formula & functional & remark & ΔE (vs. C2/c phase) [meV atom⁻¹] \\
\hline
α-quartz silica & PBE+D3(BJ) & doubtful: it includes the strain energy of another functional's geometry & -9.87 \\